Simulation summary

## indium interstitial near the heterointerface of an amorphous Al2O3 film on amorphous InGaZn4O7, d = 0.7 Å from interface 2 into a-InGaZn4O7, bonding: 5 O (q = +3), 5 O (q = +1)
TASK results
remark: one site in one model; includes a wider rearrangement of the stack; the defect moves or rebonds away from this site; not converged with the cell's size; the same calculation in HSE06 missed its lab check
effective correlation energy U (charge +2): -0.34 eV

## interstitial O near the interface of ZrO2/SiO2 on Si(001), 0.2 Å into the amorphous SiO2 from interface 3, the second interface of SiO2 with ZrO2, bonded to 1 O + 2 Zr at charge 0, bonded to 2 Zr at charge -2
TASK results
remark: one site in one model; the defect moves or rebonds away from this site; not converged with the cell's size; its depth differs with its charge; the same calculation in HSE06 missed its lab check
effective correlation energy U (charge -1): -0.30 eV

## O-site N near the a-SiO2/a-InGaZnO4 interface, a-InGaZnO4 side, 2.5 Å from interface 1, local coordination 1 Ga + 1 In + 1 Zn
TASK results
remark: one site in one model; a nearby site is lower; a lower state of another sort isn't counted; includes a wider rearrangement of the stack; not converged with the cell's size; an unsure charge correction; the same calculation in HSE06 missed its lab check
effective correlation energy U (charge +3): 0.67 eV

## V_O near the SiO2/Si0.75Ge0.25(110) interface, Si0.75Ge0.25 strained to Si, a-SiO2 side, 5.1 Å from interface 1, site with 2 Si nearest neighbors
TASK results
remark: one site in one model; the carrier is trapped on other atoms nearby; its rebonding leaves an atom further out short of a bond; the defect moves or rebonds away from this site; not converged with the cell's size; the same calculation in HSE06 missed its lab check
effective correlation energy U (charge +1): -1.29 eV

## an As vacancy near the interface of pseudomorphic Al0.25Ga0.75As on GaAs(001), 5.0 Å into the Al0.25Ga0.75As from interface 1, at a site bonded to 1 Al + 3 Ga
r²SCAN results
remark: one site in one model; includes a wider rearrangement of the stack; the same calculation in HSE06 missed its lab check
effective correlation energy U (charge +1): 0.93 eV
effective correlation energy U (charge 0): -0.02 eV

## carbon interstitial (C_i) in the vicinity of the SiO2–4H-SiC(1-100) interface, 6.2 Å from interface 2 inside 4H-SiC, 1 C + 2 Si bonds in charge state +2, 4 Si bonds in charge state -2
HSE06 results
remark: one site in one model; its depth differs with its charge; this method missed its lab check
effective correlation energy U (charge 0): 0.77 eV

## O vacancy in the near-interface region of SiO2 on polar-face Al0.25Ga0.75N, 5.8 Å deep in a-SiO2 on N-face Al0.25Ga0.75N (000-1), interface 2, 2 Si neighbours
TASK results
remark: one site in one model; a nearby site is lower; a lower state of another sort isn't counted; not converged with the cell's size; the same calculation in HSE06 missed its lab check
effective correlation energy U (charge +1): 0.36 eV

## interstitial H near the interface of Al2SiO5 on GaN(0001), 2.8 Å into the amorphous Al2SiO5 from interface 2, the N face, (000-1), of GaN against Al2SiO5, bonded to 1 O at charge +1, bonded to 1 Al at charge -1
r²SCAN results
remark: one site in one model; not converged with the cell's size; its depth differs with its charge; the same calculation in HSE06 missed its lab check
effective correlation energy U (charge 0): -2.97 eV

## carbon interstitial (C_i) in the vicinity of the Al2O3–4H-SiC(0001) interface, interface 1, 4H-SiC(0001) (Si face) against a-Al2O3, site 3.1 Å into the Al2O3, nearest neighbours 1 Al + 2 O for charge +2 and 4 Al for charge -4
r²SCAN results
remark: one site in one model; includes a wider rearrangement of the stack; the defect moves or rebonds away from this site; not converged with the cell's size; its depth differs with its charge; the same calculation in HSE06 missed its lab check
effective correlation energy U (charge -3): 1.13 eV

## oxygen interstitial near the heterointerface of an amorphous Al2O3 film on amorphous InGaZnO4, site in a-Al2O3 at 5.0 Å from interface no. 2, bound to 1 O in the +2 state and to 3 Al in the -2 state
HISS results
remark: one site in one model; not converged with the cell's size; its depth differs with its charge; the same calculation in HSE06 missed its lab check
effective correlation energy U (charge +1): -0.09 eV
effective correlation energy U (charge 0): 1.80 eV
effective correlation energy U (charge -1): -0.78 eV

## interstitial N atom close to the interface between SiO2 and Si(001) (model no. 2), interface 1, 1.3 Å deep in Si, 3 bonded Si neighbours when charged +1, 3 when charged -1
HSE06 results
remark: one site in one model; includes a wider rearrangement of the stack; the defect moves or rebonds away from this site; this method missed its lab check
effective correlation energy U (charge 0): -0.03 eV

## Ga on Hf's site near the interface of amorphous HfO2 on amorphous InGaZnO4, 5.9 Å into the amorphous HfO2 from interface 2, at a site bonded to 7 O
HISS results
remark: one site in one model; involves a charge at which the stack's own anions bond to each other; the same calculation in HSE06 missed its lab check
effective correlation energy U (charge 0): -1.19 eV

## near-interfacial nitrogen vacancy in the Si3N4/GaN(1-100) system, a-Si3N4 side, 1.3 Å from interface 2, site with 3 Si nearest neighbors
r²SCAN results
remark: one site in one model; not converged with the cell's size; the same calculation in HSE06 missed its lab check
effective correlation energy U (charge 0): -0.52 eV

## O2 interstitial in amorphous In-Ga oxide with a cation ratio of In:Ga = 1:5, at a void-edge site hosting molecular O2 (S = 1) at q = 0, neither O coordinated to a metal
r²SCAN results
remark: a learned potential made the glass; not checked against measurements, and a related check on crystals missed; one site in one model
effective correlation energy U: 0.60 eV

## interstitial O in amorphous Ga-Zn oxide (Ga:Zn = 2:1), at a site where it rests at charge 0 as a peroxide ion, with O bonded to Ga at 1.89 Å, Ga at 2.00 Å, Zn at 2.45 Å, and O bonded to Zn at 1.97 Å, Ga at 2.07 Å
r²SCAN results
remark: a learned potential made the glass; not checked against measurements, and a related check on crystals missed; a single hole may be bound too weakly; one site in one model
effective correlation energy U: -0.30 eV

## Hf-site In near the a-HfO2/a-In3GaZn2O8 interface, a-HfO2 side, 0.7 Å from interface 2, site with 8 O nearest neighbors
HSE06 results
remark: one site in one model; includes a wider rearrangement of the stack; involves a charge at which the stack's own anions bond to each other; this method missed its lab check
effective correlation energy U (charge 0): -0.26 eV